TiW (R3̄m)
functional: optB88-vdW
DOS within ~0.2 eV of EF: 1.513 states/eV per atom
⟨vF⟩: 3.775 10⁵ m/s

BiSc₂GaN₄ (C2/m)
functional: PET-OMAD-S (machine-learned potential)
ΔHf: -0.76 eV per atom

Pb₂HfTiO₆ (Pmm2)
functional: PET-MAD-S 1.6 (machine-learned potential)
lowest optical-branch frequency at the BZ center (negative for an imaginary mode): -45.64 cm-1

CrPO₅ (P4/n)
functional: DFT (PBEsol)
largest local magnetic moment (spin contribution): 0.993 μ_B